Calculated properties

| crystal | space group | case | method | remark | result |
|---|---|---|---|---|---|
| Al2Co8NbTi | P3m1 | neutral Ti_Al center (next to 3 Al, 12 Co and 1 Ti), 36-atom supercell | BEEF-vdW | - | density of states within about 0.4 eV of the Fermi level 1.285 states/eV per atom; spin polarisation near the Fermi level -29.13 %; net spin moment of the cell 19.4 μB; largest spin moment on one atom 1.273 μB |
| BiPd5Mn | P4/mmm | neutral V_Pd center (12-fold site), relative to the pure elements, supercell of 28 atoms | PET-OMat-S (machine-learned potential) | - | formation energy 1.46 eV |
| SrBa7Ge4As8 | P1 | - | r2SCAN meta-GGA | - | density 5.139 g/cm³; mean distance to the nearest neighbour 2.748 Å; lattice constant a 7.679 Å; lattice constant b 8.735 Å; lattice constant c 9.721 Å; mean distance from Ba to its 7 nearest neighbours 3.423 Å |
| RuNiCaGe2 | I-4m2 | - | r²SCAN+rVV10 | - | density of states within about 0.2 eV of the Fermi level 0.335 states/eV per atom |
| Sn4Pt3La2Mg | P-4m2 | - | DFT (PBEsol) | - | density of states within about 0.4 eV of the Fermi level 0.408 states/eV per atom |
| BiSc4AsSe2 | P2/m | neutral V_As center, 32-atom supercell | HISS | - | density of states within about 0.4 eV of the Fermi level 0.376 states/eV per atom |
| Cu3Zr(0001) | P63/mmc | slab thickness = 8.4 Å | HSE06 hybrid DFT | - | density of states within about 0.2 eV of the Fermi level 0.610 states/eV per atom |
| double perovskite UMgBa2O6 | - | F_O center, 1 out of 18 | DFT (PBEsol) | - | substitution energy -0.47 eV |
| trigonal silver fulminate (AgNCO) | R-3 | Sb substituting for C, 1 in 6 | B1WC | doubtful: a hybrid seldom loses a moment, so this one has probably kept a false state from its start | theoretical widest gap near the Fermi level 0.810 eV; theoretical gap between filled and empty levels 0.000 eV; net spin moment of the cell 0.000 μB; largest spin moment on one atom 0.001 μB |
| W2NbS3TeSe2 | Cm | - | vdW-DF | doubtful: it includes the strain energy of another functional's geometry | formation energy -0.74 eV per atom |
| CdAg2SiS2Se2 | P1 | - | MACE-MPA-0 (machine-learned potential) | - | volume 24.8 Å³ per atom |
| Ta3ZrC4 | R-3m | neutral V_Ta center (site 1 of 2), relative to the pure elements, supercell of 32 atoms | DFT (PBEsol) | - | formation energy 5.85 eV |
| TaSc2MgN4 | P2/m | neutral V_Sc center (site 2 of 2), 32-atom supercell | HISS | - | density of states within about 0.4 eV of the Fermi level 0.043 states/eV per atom |
| Ag4Al | I4/m | (110) surface, 9.0 Å film | DFT-LDA | doubtful | density of states within about 0.2 eV of the Fermi level 0.315 states/eV per atom |
| InScO | R-3m | - | r2SCAN meta-GGA | - | density of states within about 0.2 eV of the Fermi level 0.329 states/eV per atom |
| CrB-type AlHf(110) | - | slab thickness = 9.3 Å | DFT (PBEsol) | - | surface energy 2.29 J/m² |
| Bi2Ba5O2(001) | C2/m | slab thickness = 15.5 Å | r2SCAN meta-GGA | - | electron affinity 1.69 eV |
| Cu3ScY2(101) | P4/mmm | slab thickness = 12.7 Å | SOGGA | - | density of states within about 0.2 eV of the Fermi level 0.723 states/eV per atom |
| Zr2Sc2N3 | - | film, in (001) orientation,, with a thickness of about 11 Å, orientation given in the ordered crystal's own axes | DFT (PBEsol) | - | density of states within about 0.2 eV of the Fermi level 0.590 states/eV per atom |
| Pt10Sc2SbAs | I4/mmm | - | DFT (PBEsol) | doubtful: the average over energy may be far from the value at the Fermi level itself, and can even change the other way | density of states within about 0.4 eV of the Fermi level 0.229 states/eV per atom |
| GaMg2Ag2Y2 | Cm | - | DFT-LDA | doubtful: it includes the strain energy of another functional's geometry | formation energy -0.33 eV per atom |
| Cu2MgSiSe4(100) | I-42m | slab thickness = 11.3 Å | HSE06 hybrid DFT | - | ionization potential 6.44 eV |
| Cu3Ni | C2/m | neutral V_Cu center (site 2 of 3), 32-atom supercell, Ni-rich conditions | HSE06 hybrid DFT | doubtful: it includes the strain energy of another functional's geometry | formation energy 1.26 eV |
| Bi2K2RbCs3 | P3m1 | Ba_Rb center, 1 out of 4 | DFT (PBEsol) | - | substitution energy -0.22 eV |